Simulation summary

According to N12-SX, ZnAlNO in Pca21 has a calculated band gap of 3.93 eV.

At the DFT-r2SCAN level, the (110) surface of Co2ZnSi in P4/mmm (3.8 Å film) shows a surface energy σ of 2.22 J/m2.

At the DFT-PBEsol level, a (100)-oriented surface of Ga2 In1 La1 Pt1 in No. 129 (d_slab = 8.8 Å) shows a calculated band gap of 0.00 eV.

According to PBEsol+DMFT, Sn1 Te8 Ti4 in No. 166 has a largest paramagnetic-state d-shell local moment at long times of 0.485 μ_B and a largest unscreened (instantaneous) d-shell local moment of 1.679 μ_B.

At the r2SCAN+rVV10 level, a two-dimensional structure of Ca2 I6 Mn1 in No. 148 (2-layer-thick film) shows a calculated band gap of 2.99 eV.

At the DFT (LDA) level, chlorine substituting for carbon (site 1 of 4) in C4 Hf5 N2 Zr1 in No. 156 (sublattice concentration 1/16) (remark: doubtful: it includes the strain energy of another functional's geometry) shows a ΔE_sub of 2.23 eV.

According to DFT-r2SCAN, Cu4 In1 Sb1 in No. 216 has a ΔEf of 0.09 eV per atom.

At the DFT-PBEsol level, Pt5Zn2Al in Pbam shows a near-Fermi-level density of states (DOS, window half-width ≈ 0.4 eV) of 0.380 states/eV per atom, a G_VRH of 68.79 GPa, a Young's modulus E in the Hill approximation of 187.0 GPa, a Poisson's ratio from the Hill-averaged bulk and shear moduli of 0.359, a polycrystalline P-wave velocity of 4.368 km s⁻¹ and a transverse elastic wave velocity in the polycrystal of 2.046 km s⁻¹.

At the DFT-PBEsol level, Ag1 O2 Pd1 in No. 10 shows a calculated gap between the highest occupied and lowest unoccupied levels of 0.000 eV.

According to DFT-r2SCAN, As2 Cu2 Li1 Na1 Rb2 in No. 6 has a G_VRH of 10.54 GPa, a Young's modulus E in the Hill approximation of 27.19 GPa, an E_mix (ref. RbNaCuAs and RbLiCuAs, both P21/m) of 14.72 meV atom⁻¹, a Poisson's ratio from the Hill-averaged bulk and shear moduli of 0.289, a polycrystalline P-wave velocity of 3.109 km s⁻¹ and a transverse elastic wave velocity in the polycrystal of 1.693 km s⁻¹.

According to DFT-HSE06, a neutral oxygen monovacancy (next to 2 Ga and 1 Ge) in Ga2 Ge1 O8 Sc2 in No. 12 (supercell size: 26 atoms, reference: pure elements) has a formation energy E_f of 5.41 eV.

According to DFT-r2SCAN, neutral interstitial oxygen in La6 O12 Sn1 in No. 148 (38-atom simulation cell) has a near-Fermi-level density of states (DOS, window half-width ≈ 0.4 eV) of 0.815 states/eV per atom.

At the DFT-r2SCAN level, a (110)-oriented surface of Pt8 Ta1 in No. 139 (d_slab = 17.7 Å) shows a vacuum work function of 5.37 eV.

According to DFT-HSE06, Ba2PdSn6 in P-3m1 has a calculated band gap of 0.00 eV.

At the PET-OMat-S (machine-learned potential) level, tantalum substituting for hafnium in Hf2 N6 Ti1 Zr3 in No. 12 (sublattice concentration 1/6) shows a ΔE_sub of 1.67 eV.

At the PET-MAD-S 1.6 (machine-learned potential) level, Ta4 Ti1 W5 in No. 123 shows an elastic stiffness constant C44 of 56.17 GPa, a Poisson's ratio from the Hill-averaged bulk and shear moduli of 0.379, a polycrystalline P-wave velocity of 3.923 km s⁻¹, a transverse elastic wave velocity in the polycrystal of 1.732 km s⁻¹ and a Debye temperature from elastic constants of 227.6 K.